r2SCAN+U gives Tl2CdCoF6 (R-3m) a mean electron effective mass of 0.58 electron masses.

r2SCAN+rVV10 predicts that C$_{22}$H$_{15}$NOS (P$\bar{1}$) has a volume of 9.7 Å³ per atom.